Task: estimate the one-shot HSE06 on r²SCAN+rVV10 orbitals and geometries result for a free-standing (001) slab of tetragonal (P42/nmc) Hf0.5Zr0.5O2 with 6 cation layers (clean film at a biaxial strain of -1.5%, Hf planes alternating with Zr planes, indexed to a 3.6 × 3.6 × 5.2 Å bulk cell) (remark: not checked against measurements; the k-mesh can miss a band edge).
Answer: ionization energy averaged over both surfaces 8.59 eV, electron affinity averaged over both surfaces 3.14 eV and calculated VBM–CBM gap (counting any surface states) 5.45 eV

Q: What does r²SCAN give for the polar o-phase of ZrO2 (Pca2₁) ((001) orientation, -3% biaxial strain, uniform P reversal, polar ↔ spacer layer exchange) (remark: not checked against measurements)?
A: The polarization switching barrier is 48.1 meV per formula unit and the half of the polarisation reversal 2P_s along the c-axis is 62.9 μC/cm².

Q: What does r²SCAN give for the 9 O atoms (those within 4 Å of the defect) at an O vacancy (charge +2; the missing O was bonded to 1 In and 2 Ga; nearest metals In at 2.1 Å, Ga at 2.6 Å, Ga at 2.6 Å, In at 3.3 Å and Zn at 3.4 Å) in low-density amorphous structure of InGaZnO4 at 5.53 grams per cubic centimetre (remark: not checked against measurements; a learned potential made the glass; without the cell's charged background, about 0.2 eV higher per unit of positive charge)?
A: The mean initial-state O 1s core-level shift (CLS) in binding energy vs. the same atoms without the defect is 0.11 eV.

Task: estimate the r²SCAN result for polar orthorhombic HfO2 (No. 29) with Y on 6.25% of cation sites, filling adjacent cation planes perpendicular to the b axis one after another, and compensating vacancies on 1.56% of O sites (shift-across path via Pbcm (O crosses the cation planes), homogeneous reversal, Hf30Y2O63 cell, zero stress) (remark: the same calculation in r2SCAN+rVV10 missed its lab check; real films switch at far lower fields).
Answer: intrinsic E_c from the steepest slope of the path (forward) 19.0 MV/cm and ideal coercive field from the steepest point of the switching energy profile, backward 19.0 MV/cm

Task: estimate the r²SCAN result for S at the Cu/TaN coincidence phase boundary, (111) plane of Cu against the N-terminated (0001) plane of WC-type TaN (substituting for Cu 2.9 Å from the interface plane, one solute atom per 0.66 nm², matched at 4:3 surface cells, rotated by 30°, TaN strained by -0.6% and -0.6%) (remark: not checked against measurements; an idealized interface, with no sites tried inside the TaN).
Answer: energy change on moving the solute from a substitutional site in bulk Cu to the segregation site 0.07 eV

Task: estimate the harmonic transition-state theory on RPBE//rev-vdW-DF2 result for C2H5 ligand loss (Al(Me-amd)(C2H5)* → Al(Me-amd)* + C2H5*) on IrAl(110) with mixed Al/Ir termination (Me-amd: N,N'-dimethylacetamidinate) (remark: an earlier saddle may be higher).
Answer: log10(k_1/s⁻¹), forward step, T = 200 °C 13.0, log10(k_1/s⁻¹), forward step, T = 300 °C 13.1, log10(k_1/s⁻¹), forward step, T = 400 °C 13.1 and lg(k_rev/s⁻¹) at 300 °C, site-normalised, unit coverages 2.2

Q: What does DD-PBE0 on HSE06 geometries give for Ti(Si) in silicon (charge -1, spin 1/2, about D2d symmetry, nucleus: Ti with 4 Si at 2.50 Å, part of the defect and with the most spin) (remark: not checked against measurements; sensitive to the k-mesh)?
A: The quadrupole coupling constant eQV_zz/h for titanium-47 is 14.9 MHz.

Task: estimate the ωB97M-V//r²SCAN+rVV10 result for SiMe3Cl adsorbed on fluorinated bixbyite Y2O3(111), with 3.1 bridging F per nm² (coverage 0.52 per nm², reacted: split into SiC3H9 (on O) and Cl (on Y), 1 Si-Cl bond opened) (remark: not checked against measurements; other products may be lower).
Answer: reactive adsorption energy from the gas (negative if exothermic) -2.16 eV

Q: What does r²SCAN-D4//ωB97X-D3(BJ) give for the EI fragmentation YS + e⁻ → S⁺ + Y + 2e⁻ in the gas phase (remark: not checked against measurements; an atom's spin-orbit lowering may be too small)?
A: The thermochemical threshold E_th(0 K) is 15.94 eV.

Q: What does r²SCAN with a full core hole give for an O atom (neighbours Ga at 1.83 Å (which has 4 O), Zn at 1.99 Å (4 O), Zn at 2.08 Å (5 O), Ga at 2.21 Å (5 O)) in amorphous InGaZnO_x (In/Ga/Zn molar ratio 1/3/6) (pristine, quenched model 2, 1 eV broadening, energies calibrated against the measured ZnO peak) (remark: not checked against measurements; a learned potential made the glass)?
A: The σ_peak (O K-edge absorption, 1st of 3 peaks) is 1.29 Mb, the maximum cross-section σ_max of O K-edge absorption peak 2 of 3 is 0.59 Mb and the O K-edge absorption cross section at the 3rd of 3 peaks is 0.41 Mb.

Q: What does LAK + defect scattering theory give for Al(Rh) in cubic rhodium aluminide (space group No. 221) (remark: not checked against measurements)?
A: The residual resistivity per atomic percent in the dilute limit is 16.6 μΩ cm per at.%.

Q: What does transition-state theory on rev-vdW-DF2//r²SCAN+rVV10 give for the reaction Ru(tmm)(CO)3 → Ru(tmm)(CO)2* + CO* (Ru(tmm)(CO)3 = tricarbonyl(trimethylenemethane)ruthenium) at a full inhibitor layer of trimethoxy(propyl)silane (bound by Si(nPr)(OMe)3 → SiC5H13O2* + CH3O*; 1.7 per nm²) on clean TiN (100) facet (supercell area 1.78 nm², p_gas = 10 Pa) (remark: not checked against measurements; its electronic state is in doubt; no saddle was found; the products lie above the transition state; with estimated vibrations)?
A: The log10 of the forward rate per site in s⁻¹ at 250 °C, ignoring the reverse reaction is -4.2.

Q: What does r²SCAN give for O vacancy near the amorphous SiO2/amorphous InGaZnO4 interface (6.3 Å into the amorphous InGaZnO4 from interface 2, total charge +2, reaction: H in the O vacancy + H on a nearby anion → the vacancy + H2) (remark: one path at one site in one model; the end is hardly a minimum; the reactants have a lower arrangement; not checked against measurements)?
A: The ΔE_rxn is 0.62 eV.

Q: What does LDA give for P21/c HfO2 with 6.25% of the cations replaced by Si (coherent with the (111) plane of the polar phase at -3% biaxial strain, in its own most stable orientation, one SQS supercell (Hf30Si2O64)) (remark: not checked against measurements; the monoclinic phase is strongly distorted)?
A: The one third of the trace of the static dielectric tensor at fixed strain is 19.6, the clamped static ε_⊥, with the long axis at approx. 55° and the twofold axis at approx. 55° to the film normal and the normal within its acute angle is 18.5, the one third of the trace of the optical dielectric tensor is 4.91, the smallest principal component of the clamped static dielectric tensor is 15.3, the intermediate principal value of the clamped static dielectric tensor is 19.1 and the highest principal component of the static clamped-strain permittivity is 24.6.

Task: estimate the r²SCAN+rVV10 result for the reaction In* + 3 F* + 3 HNMe2(g) → In vacancy + In(NMe2)3(g) + 3 HF(g) at a top In atom (originally bonded to 3 O and 3 F) on fluorinated bixbyite In2O3(111), with 3.4 F per nm² (1.78 nm² cell) (remark: this method missed its lab check on which materials etch).
Answer: ΔE_rxn per atom removed (overall reaction) 8.45 eV

Task: estimate the r²SCAN with half a core hole result for an O atom (neighbours Ga at 1.89 Å (which has 5 O), In at 2.03 Å (4 O), In at 2.17 Å (5 O); 2.61 Å from the defect) at an O vacancy (charge +2; the missing O was bonded to 4 In; nearest metals In at 2.4 Å, Ga at 2.4 Å, In at 2.6 Å, In at 2.7 Å and In at 2.7 Å) in amorphous InGaZnO_x (In/Ga/Zn molar ratio 3/1/1) (smeared by 1 eV, energy axis anchored to the peak position measured for ZnO) (remark: not checked against measurements; a learned potential made the glass; the structure isn't a minimum in HSE06).
Answer: σ_peak (O K-edge absorption, 1st of 3 peaks) 1.08 Mb, maximum cross-section σ_max of O K-edge absorption peak 2 of 3 0.90 Mb and O K-edge absorption cross section at the 3rd of 3 peaks 0.45 Mb

Task: estimate the HSE result for one H substituting for O in amorphous In-Ga-Zn oxide (In:Ga:Zn = 1:3:2) (averaged over sites) (remark: a learned potential made the glass; not checked against measurements; the RPA puts such levels lower in energy; some of its traps are shallow in r2SCAN, and may ionise in a larger cell).
Answer: (+/-) thermodynamic transition level below the conduction band edge -0.34 eV and (+1/-1) charge transition level below the conduction band minimum, after any downhill hop in each charge state -0.48 eV

Task: estimate the r²SCAN result for an isolated 3.06 nm thick (001) slab of orthorhombic nickel monosilicide (space group No. 62) (44 atomic layers thick, terminated on each side by Si 0.59 Å above the next Ni plane before relaxation, current in the [100] direction at 300 K) (remark: not checked against measurements; a slightly lower magnetic state may exist).
Answer: ballistic conductance per unit width for a Fermi level shift of -0.2 eV 19.1 G₀/nm, ballistic conductance per unit width for a Fermi level shift of -0.1 eV 20.9 G₀/nm, ballistic conductance per unit width for a Fermi level shift of +0.1 eV 22.0 G₀/nm and ballistic conductance per unit width for a Fermi level shift of +0.2 eV 24.5 G₀/nm

Q: What does transition-state theory on r²SCAN+rVV10 give for the reaction N-H* + MoO2Cl2 → N-MoO2Cl* + HCl on AlN(0001) with 0.75 ML NH2 + 0.25 ML NH3 on the surface Al atoms (supercell area 1.00 nm², p_gas = 10 Pa) (remark: this method missed its lab check on sticking probabilities; a higher saddle may lie on the way; a lower path may exist; other bonds change too; the adsorbed by-product has given its proton to another atom; the polar slab has an unscreened field; the saddle may be that of another motion)?
A: The base-10 logarithm of the reverse rate coefficient in s⁻¹ at 250 °C is 3.1.

Task: estimate the transition-state theory on HSE06-D3(BJ)//r²SCAN+rVV10 result for the etch step (*O)3Si(CH3) + H2O(g) → (*O)2Si(CH3)(OH) + *OH (H2O breaking the Si-O back bond) on amorphous SiO2 with 4.1 Si-CH3 per nm² (at the Si that starts bonded to O at 1.61, O at 1.64, O at 1.66 and C at 1.84 Å, whose 1.66 Å bond breaks, 1.45 nm² cell) (remark: r2SCAN+rVV10 missed its lab check on barriers; may include the release of crowding strain; one patch of a glass that a learned potential made; one site of one small amorphous model).
Answer: log10 of the forward rate per vacant site (s⁻¹) from the gas at a reactant partial pressure of 1 Torr and 25 °C -18.1, log10 of the forward rate per vacant site (s⁻¹) from the gas at a reactant partial pressure of 1 Torr and 250 °C -9.2, log10 of the forward rate per vacant site (s⁻¹) from the gas at a reactant partial pressure of 1 Torr and 600 °C -4.4, log₁₀[k(25 °C)/s⁻¹] for reaction from the adsorbed complex -14.6, log₁₀[k(250 °C)/s⁻¹] for reaction from the adsorbed complex -3.4 and log₁₀[k(600 °C)/s⁻¹] for reaction from the adsorbed complex 2.6

Q: What does LDA give for ML SnS (SnS structure) (under +1% biaxial strain, relaxed from a polar initial structure) (remark: not checked against measurements)?
A: The in-plane lattice constant along armchair is 4.068 Å, the in-plane lattice constant along zigzag is 4.041 Å, the height difference h between the uppermost and lowermost atomic planes is 2.82 Å, the polar displacement of the metal atoms along the armchair direction is 0.165 Å, the in-plane 2D polarization is 156 pC/m and the cation effective charge over the full polar displacement is 4.8 e.

Q: What does binary-encounter-Bethe (BEB) theory on Hartree-Fock orbitals with an ωB97M-V threshold give for gaseous TaCl5(SMe2) (name: pentachloro(dimethyl sulfide)tantalum) (remark: not checked against measurements; Hartree-Fock's electronic state may differ from DFT's)?
A: The Maxwellian-averaged ionization rate coefficient at an electron temperature of 2 eV is 4.2e-16 m³/s, the Maxwellian-averaged ionization rate coefficient at an electron temperature of 3 eV is 4.2e-15 m³/s, the Maxwellian-averaged ionization rate coefficient at an electron temperature of 5 eV is 3.2e-14 m³/s and the Maxwellian-averaged ionization rate coefficient at an electron temperature of 10 eV is 1.8e-13 m³/s.

Task: estimate the r²SCAN+rVV10//rev-vdW-DF2 result for the reaction Ru(Me-amd)2(CO)2* + O* → Ru(Me-amd)(CO)2* + CH3NC(CH3)(O)NCH3* on Ru(0001) (Me-amd: N,N'-dimethylacetamidinate) (remark: this method puts whole depositions too far uphill).
Answer: reaction energy for separately adsorbed reactants and products -0.52 eV

Q: What does GGA-PBEsol give for rutile TiO2 with 2 Y for Ti and 1 O vacancy in 8 formula units (lowest arrangement found, (110) film clamped to the lattice of RuO2, space group Cm, the ideal rutile cell's axes a ≤ b) (remark: not checked against measurements; the rutile cell is partly reconstructed; for one orientation of the dopants)?
A: The lattice parameter a is 4.685 Å, the b is 4.898 Å, the c-axis lattice constant is 3.100 Å, the cell volume per formula unit is 34.66 Å3 and the maximum angular distortion of the unit cell from 90° is 13.0 °.